r2SCAN+rVV10 run on stibiocolumbite (NbSbO₄) finished: modulus of elasticity in shear = 50 GPa, Young's modulus (Y) = 125 GPa